Computed values

Pt12Nb3Ta (Fmm2)
functional: HSE06
remark: doubtful: it includes the strain energy of another functional's geometry
mixing enthalpy with respect to Pmmn TaPt3 and Pmmn NbPt3: -0.127 meV per atom

Pt6NbTa (Pmm2)
functional: PET-OMat-S (machine-learned potential)
mixing enthalpy with respect to Pmmn TaPt3 and Pmmn NbPt3: -0.395 meV per atom